First-principles data

According to rev-vdW-DF2, SiH$_4$/NbSi$_2$(10-12) (Si termination, N(CH$_3$)$_2$ precoverage 3.9 nm⁻²) (1.53 nm² cell) (remark: the layer rearranges into a higher form than its reference, and a lower one may exist; it may split as it lands) has a smallest bond length between Si of the adsorbate and Nb of the surface of 2.63 Å, a shortest bond from adsorbate Si to surface Si of 2.72 Å, a smallest bond length between H of the adsorbate and Nb of the surface of 1.86 Å and a largest Si-H bond length inside the adsorbate of 1.83 Å.